With r2SCAN+rVV10, we obtain for Ba₂La₂NaZn₁₂ (I4/mmm) an atomic volume of 23.5 Å³ per atom.

Calculations on Ga₃₃O₄₇ (Pm) with r2SCAN yield an atomic volume of 10.9 Å³ per atom.

With r2SCAN+rVV10, we obtain for KMo₂SbSe (P6̄m2) an atomic volume of 29.1 Å³ per atom.

With r2SCAN, we obtain for CrK₄MgMo₂O₁₂ (P3̄) an atomic volume of 17.3 Å³ per atom.

Calculations on BiLaO₉W₂ (C2/c) with r2SCAN yield an atomic volume of 17.1 Å³ per atom.

With HSE06, we obtain for Ga₃Mg₃N₅ (R3̄m) an atomic volume of 11.8 Å³ per atom.

With r2SCAN+D4, we obtain for O₄TeTi (Pnma) an atomic volume of 14.0 Å³ per atom.

Calculations on Al₂LiNi (P4/mmm) with r2SCAN yield an atomic volume of 13.0 Å³ per atom.